First-principles data

When Au3P2 (space group P-4m2) is calculated with DFT (LDA), the density of states within about 0.2 eV of the Fermi energy is 0.433 states/eV per atom.
We ran DFT (r2SCAN) on ZrScN2 (space group P4/mmm, tetragonal) (uniaxially strained by -1% along [110]) and found that its density of states within about 0.2 eV of the Fermi energy is 0.213 states/eV per atom, its Fermi velocity averaged over the Fermi surface is 8.994 10⁵ m/s, its energy difference ΔE with respect to the unstrained lattice is 1.774 meV per atom and its stress along the uniaxial loading direction (positive for tension) is -4.917 GPa.